Computed values

Calculations on In3Ga2AlP4Sb2 (space group Cm) with PBEsol yield a mixing energy relative to In5AlP4Sb2 and Ga5AlP4Sb2 in the Cm structure of 21.91 meV atom⁻¹.

With optB88-vdW, we obtain for Zr8Ti15VMo8 (space group I4mm) a DOS within ~0.4 eV of E_F of 1.432 states/eV per atom.

Calculations on Hf2Ta3Si4 (space group P21/c) with v2-sregTM yield a DOS within ~0.4 eV of E_F of 0.339 states/eV per atom.

Calculations on the neutral point defect P(C) (next to 3 Ti and 3 V) in Ti3VC2P2 (space group P3m1) (32-atom cell, chemical potentials of the pure elements) with r2SCAN+D3(BJ) yield an E_form of 0.38 eV.

Calculations on a neutral Mn vacancy in YCuMnGe2 (space group I-4m2) (25-atom cell, from the pure elements) with r2SCAN yield an E_form of 0.76 eV.

Calculations on the (11-20) surface of HfZr2TiN4 (space group P-6m2) (6.2 Å film) with EV93 yield a DOS within ~0.2 eV of E_F of 0.505 states/eV per atom.

With r2SCAN, we obtain for the neutral point defect Ag(Ni) (site 3 of 4) in Ni4AuAgIn6 (space group P2/m) (36-atom cell, chemical potentials of the pure elements) an E_form of 0.62 eV.

Calculations on In4SiCS2 (space group I-42m) with MS1 yield a direction-averaged hole mass m_h (harmonic mean) of 0.775 m0 and a mixing energy relative to In2CS and In2SiS in the P-4m2 structure of -1.208 meV atom⁻¹.

With r2SCAN+SOC, we obtain for the point defect Sn(Ga) in rocksalt GaTe (sublattice concentration 1/27) (remark: doubtful) a DOS within ~0.4 eV of E_F of 0.474 states/eV per atom.

With SOGGA, we obtain for the point defect Y(Ba) (site 1 of 2) in BaTiO3 (space group C2221) (sublattice concentration 1/6) (remark: doubtful: it includes the strain energy of another functional's geometry) an energy of substitution of 0.09 eV.

With rev-vdW-DF2, we obtain for a 2D sheet of Hf3VTe8 (space group R-3m) (1 monolayer) (remark: doubtful) a cleaving energy of 0.33 J m-2.

Calculations on Ba3Ru2NiO9 (space group P-3m1) with TPSS (remark: not the ground state) yield a largest local magnetic moment (spin contribution) of 1.893 μB.

Calculations on VCr3Pt12 (space group Im-3m) with SevenNet-l3i5 (machine-learned potential) yield a cell volume per atom of 15.1 Å^3/atom.

Experimentally, bulk YSi2 (phase not stated) has a band gap of 0 eV (metallic, no gap). With HSE06, we obtain for the (10-11) facet of YSi2 (space group P6/mmm) (15.7 Å slab) a theoretical band gap of 0.00 eV.

With r2SCAN+SOC, we obtain for the point defect Sc(La) in SrLaY2Co (space group P2/m) (sublattice concentration 1/6) (remark: doubtful: it includes the strain energy of another functional's geometry) an energy of substitution of 0.15 eV.

With HSE06, we obtain for SnSi7C8 (space group Fmm2) a theoretical largest energy gap near the Fermi level of 2.161 eV and a theoretical energy gap between occupied and unoccupied states of 2.161 eV.

With r2SCAN, we obtain for Al substituting for In in MgCu4In (space group F-43m) (1 in 4) a DOS within ~0.4 eV of E_F of 0.385 states/eV per atom.

Calculations on Sb4Te3SeBr4 (space group P3m1) with rVV10 yield a ΔE_f of -0.52 eV atom⁻¹.

With PBEsol, we obtain for the neutral point defect Vac(Rh) in Rh2Pt3 (space group I4/mmm) (45-atom supercell) a DOS within ~0.4 eV of E_F of 1.530 states/eV per atom.

Calculations on Ta substituting for Ca in Ca2Pd3Ga (space group R-3m) (25% Ta) with PBEsol yield a DOS within ~0.4 eV of E_F of 0.659 states/eV per atom.

With rVV10, we obtain for a 2D sheet of NpSeO5 (space group P21/m) (2 layers thick) an E_vac − E_CBM of 5.57 eV.

With r2SCAN+rVV10, we obtain for the neutral point defect H(i) in V6MnCo (space group P4/mmm) (32-atom cell, chemical potentials of the pure elements) an E_form of 0.08 eV.

With r2SCAN+D3(BJ), we obtain for a neutral O vacancy (next to 1 Al) in Y3AlO6 (space group R-3) (40-atom cell, from the pure elements) (remark: doubtful: it includes the strain energy of another functional's geometry) an E_form of 7.31 eV.

Calculations on the neutral point defect Hf(Au) in Hf3IrAu2Al3 (space group P31m) (27-atom cell, chemical potentials of the pure elements) with MACE-MPA-0 (machine-learned potential) yield an E_form of 2.97 eV.

Calculations on the neutral point defect Se(Pt) (site 1 of 5) in Pt5SSe8Te (space group P3m1) (45-atom cell, chemical potentials of the pure elements) with HSE06+D3(BJ) (remark: doubtful: it includes the strain energy of another functional's geometry) yield an E_form of 2.05 eV.

Calculations on a sheet of NbWTe4 (space group Cm) (2 layers) with r2SCAN+D3(BJ) yield an average nearest-neighbour interatomic distance of 2.733 Å, an out-of-plane distance between the outermost atoms of 10.73 Å and an average spacing between adjacent layers of 6.934 Å.

Measurements on undoped V2O5 (Pmmn) find a band gap of 2.2 eV (indirect). With r2SCAN0, we obtain for the point defect N(O) (site 3 of 3) in V2O5 (space group P21/c) (dopant: N, 5%) (remark: doubtful) a theoretical largest energy gap near the Fermi level of 3.460 eV.

Experimentally, InPO4 (orthorhombic, Cmcm) has a band gap of 4.5 eV. Calculations on InPO4 (space group I41/amd) with DD-RSH-CAM yield a theoretical largest energy gap near the Fermi level of 7.231 eV and a theoretical energy gap between occupied and unoccupied states of 7.231 eV.

With PBEsol, we obtain for SrAgGe3 (space group I4mm) a DOS within ~0.4 eV of E_F of 0.291 states/eV per atom.

With r2SCAN, we obtain for Hf6MnP2 (space group P-62m) (remark: doubtful: it includes the strain energy of another functional's geometry) a ΔE_f of -0.69 eV atom⁻¹.

With HSE06, we obtain for the neutral point defect Ti(Cr) in Ti3CrN4 (space group R-3m) (32-atom cell, chemical potentials of the pure elements) (remark: doubtful: it includes the strain energy of another functional's geometry) an E_form of -1.98 eV.

Calculations on Co substituting for Rh in RhPd6Ni (space group P4/mmm) (1 in 4) with PBEsol yield an energy of substitution of -0.17 eV.